We ran r2SCAN ΔSCF on an O atom (neighbours Ga at 1.84 Å (which has 5 O), Zn at 1.88 Å (4 O), In at 2.09 Å (5 O); 2.75 Å from the defect) at interstitial H (charge -1; as H on metal; nearest metals In at 1.9 Å, In at 1.9 Å, Ga at 3.2 Å, Ga at 3.2 Å and Zn at 3.3 Å) in low-density amorphous InGaZnO₄ (4.75 g/cm³) (remark: not checked against measurements; a learned potential made the glass; usually not the lowest form at this charge; includes a lasting rearrangement of the glass; without the cell's charged background, about 0.2 eV higher per unit of positive charge) and found that its core-level O 1s binding-energy shift (relative to its element's mean in the defect-free film) is -0.77 eV.
When the reaction C6H15OSi* + H* → C6H16OSi at a full inhibitor layer of butyl(dimethylamino)dimethylsilane (bound by SiMe2(nBu)(NMe2) + H* → SiC6H15* + C2H7N; 2.1 per nm²) on amorphous SiO₂ surface with an OH density of 4.1 nm⁻² (1.45 nm² cell) is calculated with transition-state theory on optB88-vdW//r2SCAN+rVV10 (remark: r2SCAN+rVV10 missed its lab check on layers' densities and losses; one patch of a glass that a learned potential made; the slab has a lower form; with estimated vibrations), the Arrhenius activation energy of desorption of the gaseous product (250 °C) is 1.21 eV and the log10 of the rate constant of desorption of the gaseous product in s⁻¹ (250 °C) is 6.3.